We ran r²SCAN on AgCa$_{6}$PtSr$_{2}$ (space group Fm$\bar{3}$m) and found that its calculated band gap including spin-orbit coupling is 0.00 eV.

When CaV2O4 (space group Fddd) is calculated with r2SCAN+U, the Pugh's ratio B/G is 3.67, the longitudinal speed of sound is 6.18 km/s, the transverse sound velocity is 2.76 km/s, the mean acoustic wave velocity is 3.12 km/s, the T$_{Debye}$ is 405 K and the minimum lattice thermal conductivity is 1.2 W/mK.

When Cl$_{6}$LiPbRb (space group P312) is calculated with r2SCAN+rVV10 shifted to the HSE06 gap, the long-wavelength index of refraction is 1.78, the ε$_{∞}$ is 3.18, the optical constant n at 589 nm is 1.86, the Δn (long-wavelength limit) is 0.041, the refractive-index anisotropy at 589 nm is 0.070 and the Abbe value is 10.

We ran r2SCAN+U on Co$_{3}$La$_{2}$O$_{9}$Sr (space group P$\bar{1}$) and found that its per-atom electron population of the occupied O(2p) states is 5.0 and its occupied O 2p band centre relative to the VBM is -2.72 eV.

When Y2Ni2Sn (space group Cmmm) is calculated with r²SCAN, the density of states at the Fermi energy including spin-orbit interaction is 0.61 per eV per atom.

When Y2Ir4CuP3 (space group P-4m2) is calculated with r²SCAN, the ΔH$_{f}$ is -0.99 eV atom⁻¹.

When FeMn$_{3}$Ni$_{12}$ (space group P4/mmm) is calculated with r²SCAN, the mean atomic volume is 11.1 A^3/atom.

We ran r²SCAN on Ag$_{2}$MnS$_{4}$Sr (space group I$\bar{4}$2m) and found that its average Ag Bader charge is 0.48 e, its average Sr Bader charge is 1.57 e, its average Mn Bader charge is 1.25 e and its average S Bader charge is -0.94 e.

We ran r²SCAN on O$_{9}$ScSn$_{2}$Sr$_{3}$ (space group P$\bar{3}$m1) and found that its average Sr Bader charge is 1.65 e, its average Sc Bader charge is 2.10 e, its average Sn Bader charge is 2.60 e and its average O Bader charge is -1.36 e.

We ran r²SCAN on CsF$_{6}$NaSn (space group P312) and found that its ΔH$_{f}$ is -2.96 eV atom⁻¹.

We ran r²SCAN on Au$_{2}$La$_{8}$Zn (space group C2/m) and found that its DOS at the Fermi level is 1.02 per eV per atom.

We ran r2SCAN+rVV10 shifted to the HSE06 gap on MnS$_{6}$Ta$_{2}$ (space group P$\bar{1}$) and found that its calculated optical absorption onset relative to E$_{g}$ is 0.05 eV, its threshold energy for direct absorption of 10 per micrometer is 1.58 eV, its coefficient of direct absorption for 589 nm light is 24 per μm and its maximum theoretical PV efficiency for a 0.5-micrometer-thick absorber (direct absorption only) is 23.8 %.

We ran r²SCAN on AsCaRh (space group I4/mmm) and found that its λ at the reflectance dip is 600 nm and its reflectance at the dip is 39 %.

When CeGaKS$_{4}$ (space group P2$_{1}$/m) is calculated with r2SCAN+rVV10 shifted to the HSE06 gap, the n$_{b}$(589 nm) is 2.85, the refractive index (589 nm, 4° from c) is 2.81 and the refractive index at 589 nm nearly normal to the bc plane is 3.22.

We ran r²SCAN on In$_{2}$Pd$_{3}$Ti$_{2}$ (space group R$\bar{3}$m) and found that its per-atom electron population of the occupied Ti(3d) states is 2.7, its titanium 3d band centre (filled states only, Fermi level at zero) is -2.18 eV, its per-atom electron population of the occupied Pd(4d) states is 9.2, its palladium 4d band centre (filled states only, Fermi level at zero) is -4.00 eV, its per-atom electron population of the occupied In(5s) states is 1.1 and its indium 5s band centre (filled states only, Fermi level at zero) is -6.24 eV.

We ran r2SCAN+rVV10 on C$_{16}$H$_{11}$NO (space group P$\bar{1}$) and found that its principal EFG component V$_{zz}$ at the O site is 16.1 ×10²¹ V/m², its η$_{Q}$(O) is 1, its O quadrupolar coupling magnitude is 9.96 MHz, its highest-frequency O NQR line is 2.64 MHz, its principal EFG component V$_{zz}$ at the N site is -8.78 ×10²¹ V/m² and its η$_{Q}$(N) is 0.18.